DFT results

Q: What does HSE06 give for a nitrogen dopant on an oxygen site in theta-Al2O3 (charge 0, spin 1/2, on the O site with 3 Al at a mean 1.79 Å, about Cs symmetry, nucleus: Al with 3 O at 1.75 to 1.79 Å and 1 N at 1.82 Å, 1.82 Å from the atom with the most spin, mean of 2 alike)?
A: The ²⁷Al CQ is 5.77 MHz, the nuclear quadrupole coupling asymmetry η is 0.28, the Voronoi atomic spin population ρ is 0.005 electrons, the s-orbital spin population in the atom's PAW sphere is -0.004 electrons, the p-orbital spin population in the atom's PAW sphere is -0.004 electrons and the integrated d spin density inside the atomic PAW sphere is 0.005 electrons.

Q: What does HSE06 give for an aluminum dopant on a silicon site neighboring an arsenic dopant on a silicon site in alpha-quartz SiO2 (charge +1, spin 1/2, about C1 symmetry, nucleus: Al with 4 O at 1.68 to 1.81 Å, part of the defect, 1.81 Å from the atom with the most spin) (remark: HSE06, which gave the structure, may spread the hole too far; the sign means little, as η is near 1)?
A: The ²⁷Al CQ is -11.4 MHz and the nuclear quadrupole coupling asymmetry η is 0.98.

Task: estimate the PBEsol on HSE06 geometries result for a boron dopant on an aluminum site in wurtzite AlN (charge +1, spin 1/2, about Cs symmetry, nucleus: Al with 4 N at 1.88 to 1.90 Å, 4.62 Å from the atom with the most spin, mean of 2 alike).
Answer: ²⁷Al CQ 1.26 MHz and Voronoi atomic spin population ρ 0.005 electrons

Task: estimate the DD-PBE0 on HSE06 geometries result for an aluminum dopant on a titanium site in tetragonal SrTiO3 (charge +1, spin 1, about C1 symmetry, nucleus: Al with 6 O at 1.87 to 1.94 Å, part of the defect, 1.94 Å from the atom with the most spin) (remark: some of the distortion may be the host's own).
Answer: ²⁷Al CQ -2.46 MHz and Voronoi atomic spin population ρ -0.017 electrons